Simulation summary

the gas-phase dissociation HfF2Cl2⁺ → HfFCl2 + F⁺ | ωB97M-V//ωB97X-D3(BJ) (remark: not checked against measurements) | dissociation energy at 0 K: 12.74 eV
gas-phase dissociation HfMe(NMe2)2⁺ → Hf(NMe2)2⁺ + CH3 | ωB97M-V//ωB97X-D3(BJ) (remark: not checked against measurements) | dissociation energy at 0 K: 3.24 eV
gas-phase bond cleavage of the NbH cation yielding Nb + H⁺ | ωB97M-V//ωB97X-D3(BJ) (remark: not checked against measurements) | dissociation energy at 0 K: 9.19 eV
gas-phase fragmentation of the CF₂I⁻ anion to I⁻ and neutral CF₂ | ωB97M-V//ωB97X-D3(BJ) (remark: not checked against measurements) | dissociation energy at 0 K: 0.25 eV
gas-phase dissociation InCl2(OEt)⁺ → InCl(OEt) + Cl⁺ | ωB97M-V//ωB97X-D3(BJ) (remark: not checked against measurements; the ion is at best metastable) | dissociation energy at 0 K: 7.40 eV
gas-phase dissociation CF3CF2CHF2⁺ → n-C3F7⁺ + H, parent molecule: 1,1,1,2,2,3,3-heptafluoropropane | ωB97M-V//ωB97X-D3(BJ) (remark: not checked against measurements) | dissociation energy at 0 K: 1.65 eV
reaction InCl₂(NH₂)⁺(g) → InCl(NH₂)⁺(g) + Cl(g) | ωB97M-V//ωB97X-D3(BJ) (remark: not checked against measurements) | dissociation energy at 0 K: 1.92 eV
gas-phase dissociation Rh(MeCp)(C4H6)⁻ (rearranged) → Rh(C4H6)⁻ + MeCp, ligand: butadiene | ωB97M-V//ωB97X-D3(BJ) (remark: not checked against measurements; a ground state's spin is unsure; the ion is at best metastable) | dissociation energy at 0 K: 3.59 eV
gas-phase dissociation MoCl3(OEt)⁺ → MoCl3⁺ + OEt | ωB97M-V//ωB97X-D3(BJ) (remark: not checked against measurements; a structure keeps a stray imaginary mode) | dissociation energy at 0 K: 4.22 eV
gas-phase dissociation YCl2(OEt)⁻ → YCl(OEt) + Cl⁻ | ωB97M-V//ωB97X-D3(BJ) (remark: not checked against measurements) | dissociation energy at 0 K: 2.77 eV
the gas-phase dissociation Ni(MeCp)F⁻ → Ni(MeCp)⁻ + F | ωB97M-V//ωB97X-D3(BJ) (remark: not checked against measurements; the double hybrid and the other functionals disagree; a ground state's spin is unsure) | dissociation energy at 0 K: 5.73 eV
gas-phase dissociation ZrEtCl2⁻ (rearranged) → ZrEtCl + Cl⁻ | ωB97M-V//ωB97X-D3(BJ) (remark: not checked against measurements; a ground state's spin is unsure) | dissociation energy at 0 K: 2.81 eV
gas-phase dissociation Zr(OtBu)4⁻ → Zr(OtBu)3 + OtBu⁻ | ωB97M-V//ωB97X-D3(BJ) (remark: not checked against measurements; the ion is at best metastable) | dissociation energy at 0 K: 2.86 eV
gas-phase dissociation C3H8⁺ → nPr⁺ (rearranged) + H, parent molecule: propane | ωB97M-V//ωB97X-D3(BJ) (remark: not checked against measurements) | dissociation energy at 0 K: 0.69 eV
reaction CHF₃⁺(g) → CHF₂⁺(g) + F(g) | ωB97M-V//ωB97X-D3(BJ) (remark: not checked against measurements) | dissociation energy at 0 K: 0.58 eV
gas-phase reaction SiF₂ClBr⁻ → SiF₂Cl⁻ + Br | ωB97M-V//ωB97X-D3(BJ) (remark: not checked against measurements) | dissociation energy at 0 K: 2.06 eV